Simulation summary

Crystal  Symmetry  System  Method  Result  experimental value
tetragonal MnCo₂Al₂Ga₂  P4/mmm  periodic 2/2 multilayer  PBEsol  density 6.712 g/cm³; mean distance to the nearest neighbour 2.429 Å; lattice constant a 3.989 Å; lattice constant c 11.39 Å; mean distance from Ga to its 12 nearest neighbours 2.644 Å; mean distance from Al to its 12 nearest neighbours 2.652 Å  -
Ba3Ca3S5  C2/m  2 + 2 superlattice  r²SCAN  density 3.439 g/cm³; mean distance to the nearest neighbour 2.981 Å; lattice constant a 7.404 Å; lattice constant b 12.81 Å; lattice constant c 14.31 Å; β of the conventional cell 99.90 °  -
monoclinic Bi₂VSbO₈  P2/c  periodic 2/2 multilayer  HSE06  density 7.402 g/cm³; mean distance to the nearest neighbour 1.906 Å; lattice constant b 11.31 Å; lattice constant c 5.062 Å; β of the conventional cell 97.46 °; mean distance from V to its 4 nearest neighbours 1.722 Å  -
AgF2  Immm  -  r2SCAN+D3(BJ)  density 5.876 g/cm³; lattice constant a 3.412 Å; mean distance from Ag to its 4 nearest neighbours 2.119 Å  AgF2 (orthorhombic, Pbca): density 5.942 g/cm³
CuPtAl3  P2/c  2 + 2 superlattice  r²SCAN  density 7.333 g/cm³; mean distance to the nearest neighbour 2.474 Å; lattice constant a 5.036 Å; lattice constant b 8.390 Å; lattice constant c 7.280 Å; β of the conventional cell 90.22 °  -
rhombohedral LaZrP₂  R3̄m  -  r²SCAN  density 5.402 g/cm³; mean distance to the nearest neighbour 2.765 Å; lattice constant a 3.952 Å; lattice constant c 19.91 Å; mean distance from La to its 6 nearest neighbours 2.948 Å  -
A15 V3Ga  Pm-3n  -  PBEsol  density 6.938 g/cm³; mean distance to the nearest neighbour 2.440 Å; lattice constant a 4.740 Å; mean distance from Ga to its 12 nearest neighbours 2.650 Å  density 6.6 g/cm³ (A15 (Cr3Si type)), a = 4.83 Å (Cr3Si type)
orthorhombic InSe  Pnnm  -  r²SCAN  density 5.798 g/cm³; mean distance to the nearest neighbour 2.648 Å; lattice constant a 4.870 Å; lattice constant b 11.02 Å; lattice constant c 4.137 Å; mean distance from Se to its 3 nearest neighbours 2.676 Å  InSe (phase not stated): density 5.55 g/cm³
tetragonal YIrAs  I4₁md  -  r²SCAN  density 9.802 g/cm³; mean distance to the nearest neighbour 2.634 Å; lattice constant a 3.994 Å; lattice constant c 15.12 Å; mean distance from Y to its 12 nearest neighbours 3.134 Å  -
monoclinic KRbGd₂Se₂S₂  Pm  periodic 2/2 multilayer  PBEsol  density 4.905 g/cm³; mean distance to the nearest neighbour 2.916 Å; lattice constant a 7.949 Å; lattice constant b 4.130 Å; lattice constant c 14.11 Å; β of the conventional cell 104.9 °  -
rhombohedral CdInBiSe  R3m  -  r²SCAN  density 6.333 g/cm³; mean distance to the nearest neighbour 2.738 Å; lattice constant a 4.590 Å; lattice constant c 22.21 Å; mean distance from Bi to its 4 nearest neighbours 2.858 Å  -
HfTiZnN  P2/c  2 + 2 superlattice  r²SCAN  density 9.005 g/cm³; mean distance to the nearest neighbour 2.266 Å; lattice constant a 6.969 Å; lattice constant b 6.249 Å; lattice constant c 5.379 Å; β of the conventional cell 105.7 °  -